1. amorphous ternary oxide containing indium and zinc in a mole ratio of 2 to 1, In atom (with a share of the trapped electrons; neighbours O at 2.12, 2.13, 2.16 and 2.47 Å; nearest metal In at 3.07 Å; 1.64 Å from the defect) at an O vacancy (charge 0; the missing O was bonded to 3 In; nearest metals In at 1.6 Å, In at 2.0 Å, In at 2.1 Å, Zn at 3.6 Å and Zn at 3.6 Å): r2SCAN (remark: not checked against measurements; a learned potential made the glass; with the core hole its sign may differ) initial-state In 1s core-level binding energy shift relative to the In average in the defect-free film 0.49 eV, In 1s binding energy shift in the initial-state approximation, relative to the same atom without the defect 0.65 eV
2. amorphous In-Ga oxide (In:Ga = 3:1), In atom (bonded to 5 O; to 6 O without the defect; 2.43 Å from the defect) at interstitial H (charge -1; as a hydroxyl; nearest metals Ga at 2.3 Å, In at 2.4 Å, Ga at 2.6 Å, In at 2.6 Å and In at 3.4 Å): r2SCAN (remark: not checked against measurements; a learned potential made the glass; it may ionize in a larger cell; metals trap two of the electrons, and in HSE06 such forms are almost never as stable as charge +1; without the cell's charged background, about 0.2 eV higher per unit of positive charge; with the core hole its sign may differ) initial-state In 1s core-level binding energy shift relative to the In average in the defect-free film -0.06 eV, In 1s binding energy shift in the initial-state approximation, relative to the same atom without the defect -0.09 eV
3. amorphous ternary oxide containing indium and gallium in a mole ratio of 2 to 1, In atom (bonded to 6 O; 3.19 Å from the defect) at an O vacancy holding two H (charge +2; as one H on metal and a hydroxyl; the missing O was bonded to 1 In and 2 Ga; nearest metals Ga at 2.0 Å, Ga at 2.1 Å, In at 2.4 Å, In at 3.0 Å and Ga at 3.7 Å): r2SCAN (remark: not checked against measurements; a learned potential made the glass; without the cell's charged background, about 0.2 eV higher per unit of positive charge; with the core hole its sign may differ) initial-state In 1s core-level binding energy shift relative to the In average in the defect-free film 0.08 eV, In 1s binding energy shift in the initial-state approximation, relative to the same atom without the defect 0.03 eV